In<sub>8</sub>SeS<sub>7</sub> in Pm, point defect Cl<sub>S</sub> (site 4 of 7), substitution level 1/14 | r2SCAN | lattice constant a: 4.489 Å | lattice constant b: 4.002 Å | lattice constant c: 22.00 Å | mean distance from the doped site to its 3 nearest neighbours: 2.802 Å | change in volume per atom: -2.031 %
Ni5CuGe2 in Pbam | r2SCAN | lattice constant a: 5.002 Å | lattice constant b: 9.991 Å | lattice constant c: 3.585 Å
Pd<sub>3</sub>S in Cmcm | r2SCAN | lattice constant a: 7.361 Å | lattice constant b: 5.352 Å | lattice constant c: 6.407 Å
chalcopyrite copper aluminum selenide, point defect Te<sub>Al</sub>, x_Te = 10% | PBEsol | lattice constant a: 5.578 Å | lattice constant c: 11.16 Å | mean distance from the doped site to its 4 nearest neighbours: 2.821 Å | change in volume per atom: 2.005 %
Ge5Si3 in Pm | r2SCAN | lattice constant a: 6.488 Å | lattice constant b: 3.926 Å | lattice constant c: 6.798 Å
chalcopyrite zinc tin diarsenide in I-42d, point defect Ta<sub>Sn</sub>, substitution level 1/8 | r2SCAN | lattice constant a: 5.856 Å | lattice constant c: 11.75 Å | mean distance from the doped site to its 4 nearest neighbours: 2.506 Å | change in volume per atom: -0.559 %
Y<sub>3</sub>Pd<sub>2</sub>Al<sub>7</sub> in R-3m, point defect Si<sub>Al</sub> (6-fold site), x_Si = 14.3% | r2SCAN | lattice constant a: 5.440 Å | lattice constant c: 25.84 Å | mean distance from the doped site to its 6 nearest neighbours: 2.756 Å | change in volume per atom: -2.165 %
infinite-layer CaCuO<sub>2</sub> | r2SCAN | lattice constant a: 3.833 Å | lattice constant c: 3.164 Å; vs expt.: a = 3.85, c = 3.16 Å (tetragonal)
SnTiNb<sub>2</sub>S<sub>8</sub> in C2, point defect Li<sub>Sn</sub>, substitution level 1/4 | r2SCAN+D3(BJ) | lattice constant a: 11.49 Å | lattice constant b: 7.070 Å | lattice constant c: 6.068 Å | mean distance from the doped site to its 6 nearest neighbours: 2.562 Å | change in volume per atom: -0.631 %
Ta<sub>4</sub>WTiC<sub>6</sub> in P3m1, point defect Zr<sub>Ta</sub> (site 2 of 4), substitution level 1/16 | r2SCAN | lattice constant a: 3.138 Å | lattice constant c: 15.34 Å | mean distance from the doped site to its 6 nearest neighbours: 2.273 Å | change in volume per atom: 0.634 %
Pd<sub>2</sub>B in Pnnm, point defect Ni<sub>Pd</sub>, x_Ni = 12.5% | r2SCAN | lattice constant a: 4.672 Å | lattice constant b: 5.075 Å | lattice constant c: 3.121 Å | mean distance from the doped site to its 3 nearest neighbours: 1.991 Å | change in volume per atom: -2.840 %
Zr<sub>2</sub>Nb<sub>5</sub>C<sub>3</sub> in R-3m | r2SCAN | lattice constant a: 3.152 Å | lattice constant c: 53.65 Å